Simulation summary

With PBEsol, we obtain for trigonal BaCl6InLi(11-20) (No. 149) (t_film = 6.6 Å) a specific surface energy of 0.15 J m⁻².

With r2SCAN+rVV10, we obtain for a sheet of Ge2Bi2Se5 (P-3m1) (1 layer) a ΔEf of -0.28 eV atom⁻¹.

Calculations on neutral Ge_Ni (next to 2 Ge, 4 Ni and 4 Si) in monoclinic GeNi3Si2 (No. 11) (supercell size: 24 atoms) with r2SCAN+rVV10 yield a DOS within ~0.4 eV of EF of 0.344 states/eV per atom.

Calculations on rhombohedral AgCo3Cu3 (No. 160) with MS-PBEl (remark: doubtful: it includes the strain energy of another functional's geometry) yield a ΔEf of 0.10 eV atom⁻¹.

With MS1, we obtain for a neutral Pb vacancy (site 2 of 4) in Pb4Sn2S3Se3 (Pmm2) (24-atom cell, from the pure elements) a formation enthalpy of 1.25 eV.

With r2SCAN, we obtain for orthorhombic C8NbTa4V3 (No. 25) a DOS within ~0.4 eV of EF of 0.421 states/eV per atom.

Calculations on Bi_Ge in tetragonal GeNiZr (No. 129) (1 out of 8) with r2SCAN+SOC yield a DOS within ~0.4 eV of EF of 0.539 states/eV per atom.

Calculations on neutral V_Co (site 2 of 3) in monoclinic Al7Co3Ni4 (No. 6) (supercell size: 28 atoms, reference: pure elements) with PBEsol yield a formation enthalpy of 1.08 eV.

With LDA, we obtain for Se_S in trigonal SZr2 (No. 164) (1 out of 9) a DOS within ~0.4 eV of EF of 0.524 states/eV per atom.

With N12, we obtain for Bi_Cu in stannite Cu2Se4SnZn (1 out of 10) (remark: doubtful) a ΔE_sub of 1.63 eV.

Calculations on the (110) surface of Sc5Ru4Rh (P4/mmm) (6.7 Å film) with r2SCAN+SOC yield a DOS within ~0.2 eV of EF of 0.944 states/eV per atom.

With PBEsol, we obtain for tetragonal CuNi8(110) (No. 139) (t_film = 5.2 Å) a vacuum work function of 5.05 eV.

With HISS, we obtain for a two-dimensional structure of monoclinic N2O6Pd (No. 14) (N = 2 layers) a calculated electronic band gap of 4.77 eV.

Calculations on Y substituting for Mg in antifluorite Mg2Ge (Fm-3m) (1 in 32) with r2SCAN yield a ΔE_sub of -0.16 eV.

With HSE06, we obtain for Nb11Mo (C2/m) a DOS within ~0.4 eV of EF of 1.138 states/eV per atom.

With PET-OMat-S (machine-learned potential), we obtain for rhombohedral AuIn8Pd6 (No. 148) (remark: without LO-TO splitting) a highest phonon wavenumber at q = 0 (without LO–TO splitting) of 178 cm⁻¹.